When indium gallium aluminum phosphide (In<sub>2</sub>GaAl<sub>3</sub>P<sub>6</sub>) in P31m is calculated with TPSS (remark: doubtful: it includes the strain energy of another functional's geometry), the ΔE<sub>mix</sub> vs. P3m1 InAlP<sub>2</sub> and P3m1 GaAlP<sub>2</sub> is -4.847 meV/atom.